With PBE0, we obtain for trigonal PbSbAsO6 (P312, #149) a computed bandgap energy of 3.9 eV.

Calculations on cubic gallium phosphide(110) (t_film = 15.4 Å) with PBE yield a computed bandgap energy of 1.2 eV. In the lab, bulk GaP (zincblende, F-43m) shows a band gap of 2.3 eV (300 K).

With PBE, we obtain for tetragonal Cs2CdF4 (I4/mmm, #139) a computed bandgap energy of 4.0 eV.

With vdW-DF, we obtain for a (0001) film of Ru (about 8 Å thick, with Fe for the outermost Ru) a computed bandgap energy of 0.0 eV.

Calculations on monoclinic V3Al3Bi2Sb (C2, #5) with PBE yield a computed bandgap energy of 0.0 eV.

With RPBE, we obtain for orthorhombic RbKAl2F8 (Cmmm, #65) a computed bandgap energy of 7.6 eV.

Calculations on the (010) surface of CoPtGeSi (Pmc21) (12.1 Å film) with r2SCAN+rVV10 yield a computed bandgap energy of 0.0 eV.

With PBEsol, we obtain for monoclinic RbAuCl3 (C2/m, #12) a computed bandgap energy of 0.6 eV.

Calculations on otavite (cadmium carbonate) with HSE06@PBE yield a computed bandgap energy of 4.7 eV.

With HSE06, we obtain for a (010) slab of orthorhombic Si2N2O (disilicon dinitride oxide) (Cmc21, #36) (t_film = 11.0 Å) a computed bandgap energy of 4.6 eV.

With PBEsol, we obtain for the (11-20) surface of MgZn4S5 (R3m) (5.8 Å film) a computed bandgap energy of 2.6 eV.

Calculations on the (11-20) surface of CdHgZn2S4 (P3m1) (5.9 Å film) with r2SCAN yield a computed bandgap energy of 2.4 eV.